Calculated properties

Within r2SCAN ΔSCF, a Ga atom (with a share of the trapped electrons; neighbours O at 1.87, 1.88 and 1.90 Å; nearest metal In at 2.51 Å; 2.92 Å from the defect) at an O vacancy holding one H (charge -1; as H on metal; the missing O was bonded to 3 Ga; nearest metals Ga at 1.6 Å, Ga at 2.1 Å, Ga at 2.9 Å, In at 3.1 Å and In at 3.4 Å) in indium gallium oxide (amorphous, 1 In per 2 Ga) (remark: not checked against measurements; a learned potential made the glass; metals trap two of the electrons, and in HSE06 such forms are almost never as stable as charge +1; includes a lasting rearrangement of the glass; without the cell's charged background, about 0.2 eV higher per unit of positive charge) is found to have a Ga 2p core-level shift (CLS) from the mean Ga binding energy in the pristine film of -0.07 eV. Within rev-vdW-DF2, the reaction HCl* → Cl* + H* on Si-terminated TaSi₂(101̄2) precovered with 5.9 Si per nm² (supercell area of 1.53 nm²) (remark: not checked against measurements; the search may have missed a lower arrangement of the layer) is found to have an energy change of the surface reaction, each species adsorbed on its own of -1.20 eV. An H atom (of a hydroxyl; nearest O at 0.979 and 2.22 Å; its O has Zn at 1.96 Å (which has 4 O), Zn at 2.06 Å (4 O), In at 2.24 Å (5 O)) at interstitial H (charge -1; as a hydroxyl; nearest metals Zn at 2.2 Å, In at 2.3 Å, In at 2.4 Å, In at 2.6 Å and Zn at 2.7 Å) in indium zinc oxide (amorphous, 2 In per 1 Zn) was studied in HSE06 on r2SCAN geometries (remark: such values missed their lab check, which had only other elements; a learned potential made the glass; it may ionize in a larger cell; metals trap two of the electrons, and in HSE06 such forms are almost never as stable as charge +1; includes a lasting rearrangement of the glass), where its ²H C_Q equals 0.257 MHz and its asymmetry parameter of the nuclear quadrupole interaction equals 0.08. the gas-phase insertion TaH3Cp2 + SiH2 → TaH2(SiH3)Cp2 was studied in PW6B95-D3(BJ)//ωB97X-D3(BJ) (remark: the same calculation in ωB97M-V missed its lab check on transition metals' reaction enthalpies), where its 298 K reaction enthalpy equals -277.5 kJ mol⁻¹. Within ωB97M-V//r2SCAN+rVV10, SiH(NMe2)3 adsorbed on Si(100)-(2×1), with one F on each dimer atom (coverage 0.85 per nm², intact) (remark: not checked against measurements) is found to have an Ead (negative values indicate attraction to the surface) of -0.59 eV. Within r2SCAN, C incorporated on the O sublattice next to an O vacancy in β-gallia [C2/m, #12] (first O site 4-coordinate by Ga, mean 2.01 Å, second O site 3-coordinate by Ga, mean 1.87 Å, spin-only moments 1 μB (charge +3) and 0 μB (charge +2)) (remark: one charge is never the lowest (negative U); the pair isn't bound at some charges; the host also self-traps holes; from an extrapolated curve; such barriers missed their lab check, and real ones can be far lower) is found to have a Marcus barrier for hole capture in charge state +2 of 0.12 eV. the aqueous oxidation of the Si-H bond of Si(SiH3)F2-H (a cluster model of silicon) by peracetic acid with HF (3 further explicit waters, etchant at 1 mol/L, its parts already together, multistep oxidation) was studied in ωB97M-V/SMD//B3LYP-D4 (remark: this method missed its lab check), where its ΔG‡ at 25 °C (maximum rise in G from the reactants or any prior minimum) equals 77.7 kJ mol⁻¹ and its common logarithm of the transition-state theory (TST) rate per bond per second with 1 molar pre-associated etchant at 25 °C equals -0.8. Ti on Hf's site next to Zr on Hf's site in monoclinic HfO2 [P21/c] (charge +1, spin 1/2, about C1 symmetry) was studied in r2SCAN on HSE06 geometries, where its combined contribution of all hafnium atoms to the net spin magnetisation equals -0.03 electrons, its combined contribution of all oxygen atoms to the net spin magnetisation equals 1.07 electrons, its combined contribution of all titanium atoms to the net spin magnetisation equals -0.04 electrons and its combined contribution of all zirconium atoms to the net spin magnetisation equals -0.01 electrons. Within r2SCAN+rVV10, NH₂/α-quartz SiO₂(101̄0) with 7.6 vicinal Si–OH groups per nm² (0.76 intact molecules per nm²) is found to have a Bader net charge on the adsorbed molecule or its fragments of 0.06 e, an E_vac(after adsorption) − E_vac(before adsorption) of -0.44 eV and a modulus of the adsorbate's Hirshfeld-projected spin magnetic moment of 0.96 Bohr magnetons. Within r2SCAN, a Zn atom (bonded to 4 O; 3.63 Å from the defect) at an O vacancy (charge 0; the missing O was bonded to 4 Zn; nearest metals Zn at 1.6 Å, Zn at 1.8 Å, Zn at 1.8 Å, Zn at 2.9 Å and Zn at 3.1 Å) in amorphous In-Ga-Zn oxide (In:Ga:Zn = 1:3:6) (remark: such values missed their lab check; a learned potential made the glass) is found to have a ⁶⁷Zn quadrupole coupling C_Q (eQV_zz/h) of -27.8 MHz and an asymmetry parameter of the nuclear quadrupole interaction of 0.53. Within optB88-vdW//rev-vdW-DF2, the reaction CO* → C* + O* on Mo(110) precovered with 2.3 acac per nm² (1.75 nm² cell, acac: acetylacetonate) (remark: the same calculation in rev-vdW-DF2 missed its lab check on clean surfaces' barriers; the layer has a lower arrangement that the search missed; the clean surface's cell may differ in width) is found to have a ΔETS relative to the clean surface (gas-phase reference for both) of -0.06 eV. Within r2SCAN+rVV10, CoCp(CO)2 adsorbed on bare rutile TiO2(110) (coverage 0.87 per nm², intact) is found to have a distortion energy of the surface on adsorption of 0.12 eV, an adsorbate strain energy (distortion/interaction analysis) of 0.05 eV, an interaction energy of the deformed adsorbate and surface of -1.28 eV and an E_ads,nl (nonlocal dispersion part of the adsorption energy) of -0.52 eV. Sn incorporated on the Zn sublattice in cubic ordered Mg₀.₂₅Zn₀.₇₅Se [P4̄3m, #215] (ordered alloy) was studied in r2SCAN with HSE06 band edges (remark: the host's gap may be too narrow), where its E(+/2+) - E_VBM equals 1.16 eV, its E_CBM - E(+/2+) equals 1.48 eV, its E(0/+) - E_VBM equals 1.56 eV and its E_CBM - E(0/+) equals 1.08 eV. Within r2SCAN, vacancy-mediated Mn diffusion in tetragonal Ru₂Al₃ [I4/mmm, #139] (substituting for Al, as a complex with a vacant Al site) is found to have a Bader charge of Mn in the lowest-energy configuration of 0.71 e, a magnetic moment of Mn in the lowest-energy state of 3.35 Bohr magnetons, a relaxation volume in the lowest-energy state of -6.1 Å^3, a shortest Mn-Ru distance in the lowest-energy state of 2.64 Å and a shortest Mn-Al distance in the lowest-energy state of 2.74 Å. Within DD-r2SCAN, P on C's site next to a vacancy of C in 4H-SiC [P63mc] (on the quasi-cubic site of C and the quasi-cubic site of C, net spin 0 μB at charge +3 and 1 μB at charge +2) (remark: the pair isn't bound at some charges; such values missed their lab check) is found to have a vertical optical emission energy, conduction band to defect, charge +3 before capture of 1.94 eV, an optical ionization energy (vertical) for electron detrapping from charge +2 of 3.09 eV, a vertical transition energy for radiative hole capture, initial charge state +2 of 0.41 eV and a vertical optical transition energy for hole ionization at q = +3 of 1.56 eV. Within HSE06 on r2SCAN geometries, an O atom (neighbours Zn at 1.90 Å (which has 3 O), Zn at 1.91 Å (3 O), Zn at 1.98 Å (5 O), In at 2.23 Å (5 O); 3.08 Å from the defect) at an O vacancy (charge +2; the missing O was bonded to 4 Zn; nearest metals Zn at 2.5 Å, Zn at 2.6 Å, Zn at 2.6 Å, Zn at 2.9 Å and Zn at 3.0 Å) in amorphous mixed oxide of indium, gallium and zinc in the atomic proportions 5:1:6 (remark: such values missed their lab check; a learned potential made the glass; the sign means little, as η is near 1) is found to have a ¹⁷O QCC (C_Q) of 1.73 MHz and an asymmetry parameter of the nuclear quadrupole interaction of 0.91. Within PBEsol on HSE06 geometries, Ti on Mg's site next to a vacancy of Mg in MgO [Fm-3m] (charge +2, spin 1, about C2v symmetry, nucleus: O with 6 Mg at 2.08 to 2.14 Å, 2.95 Å from the atom with the most spin, mean of 4 alike) (remark: HSE06, which gave the structure, may spread the hole too far) is found to have a ¹⁷O Fermi contact term of -0.55 MHz, a ¹⁷O anisotropic hfi parameter (A∥ − a)/2 of -2.91 MHz, an oxygen-17 quadrupole coupling constant (QCC) of -0.67 MHz and a net unpaired spin inside the atomic Voronoi polyhedron of 0.040 electrons. Within HSE06, C on Si's site with added H near the interface of SiO2 on Si0.75Ge0.25(001) strained to Si (3.5 Å into the Si0.75Ge0.25 from interface 1) (remark: one site in one model; not checked against measurements) is found to have an energy required to remove the H atom to a free neutral atom at fixed defect charge 0 of 2.01 eV, an Eb vs. free H atom (EF = EV of Si₀.₇₅Ge₀.₂₅, positive when bound) of 2.01 eV, an energy cost of removing the bound H as a free atom with EF at mid-gap of Si₀.₇₅Ge₀.₂₅ of 2.01 eV and an Eb vs. free H atom (EF = Ec of Si₀.₇₅Ge₀.₂₅, > 0 if bound) of 2.29 eV. the aqueous conversion of [Fe(C2H8N2)2(H2O)2]²⁺ (octahedral, quintet, ligand bound by 4 amine N) to [Fe(C2H8N2)2(H2O)2]²⁺ (octahedral, singlet, ligand bound by 4 amine N) (ligand, in any protonation state: ethylenediamine) was studied in LC-ωPBE-D3(BJ)/SMD//B3LYP-D4 with no outer waters (remark: not checked against measurements), where its change in standard Gibbs free energy at 25 °C equals 67.7 kJ mol⁻¹. A Si atom (bonded to 1 H at 1.50 Å and 3 Si at 2.36 to 2.43 Å; bonded to the added H; 0.8 Å into the Si from the interface) at an O vacancy with added H (charge +1; 0.1 Å into the Si from the interface) in a stack of (001)Si/Si₄O₅N₂ structure was studied in PBEsol ΔSCF on HSE06 geometries (remark: atoms' shifts narrowly missed their lab check; one small model of the interface; the frozen core made Si's shifts 12% too large in test molecules), where its binding-energy shift of the Si 2p photoemission line from its mean position in the defect-free Si interior equals 0.61 eV, its Si 2p initial-state shift with respect to the average binding energy in the interior of the silicon without the defect equals 0.40 eV and its Si 2p XPS shift, screening part (ref. average peak position inside defect-free silicon) equals 0.21 eV. Fe on Ga's site next to a vacancy of Ga in wurtzite GaN [P63mc] (net spin 5 μB at charge -1 and 6 μB at charge -2) was studied in r2SCAN (remark: may be a broken-symmetry spin state; the spin is unsure; a lower electronic state was found; from an extrapolated curve; such barriers missed their lab check, and real ones can be far lower), where its classical hole capture barrier at charge -2 from the configuration coordinate diagram equals 1.13 eV. Within HSE06, S incorporated on the O sublattice in ordered Hf₀.₅Zr₀.₅O₂ [Pc, #7] (ferroelectric orthorhombic phase with alternating (001) planes of Hf and Zr, q = +1, S = 1/2, at the O site neighboring 2 Hf and 1 Zr at 2.11 Å on average, near-C1 symmetry) (remark: this charge is never the stable one) is found to have a combined contribution of all hafnium atoms to the net spin magnetisation of -0.01 electrons, a combined contribution of all oxygen atoms to the net spin magnetisation of 0.36 electrons, a combined contribution of all sulfur atoms to the net spin magnetisation of 0.65 electrons and a combined contribution of all zirconium atoms to the net spin magnetisation of -0.01 electrons. Within HSE06, Os on Zn's site in wurtzite ZnO [P63mc] (charge +1, spin 3/2, about Cs symmetry, nucleus: O with 3 Zn at 1.95 to 2.07 Å and 1 Os at 1.96 Å, 1.96 Å from the atom with the most spin, mean of 2 alike) (remark: the ground state is unsure) is found to have a ¹⁷O Fermi contact term of -10.5 MHz, a ¹⁷O anisotropic hfi parameter (A∥ − a)/2 of 3.86 MHz, a net unpaired spin inside the atomic Voronoi polyhedron of 0.189 electrons, a s-orbital spin population in the atom's PAW sphere of 0.004 electrons and a p-orbital spin population in the atom's PAW sphere of 0.113 electrons. wurtzite Zn₀.₆₇Mg₀.₃₃O alloyed with Ca at 16.7% of the cation sites (zero stress, one Zn₂₄Mg₁₆Ca₈O₄₈ special quasirandom structure (SQS), single-domain) was studied in r2SCAN (remark: not checked against measurements), where its C11 equals 180 GPa, its C12 equals 110 GPa, its C13 equals 100 GPa, its C33 equals 137 GPa and its C44 equals 43 GPa.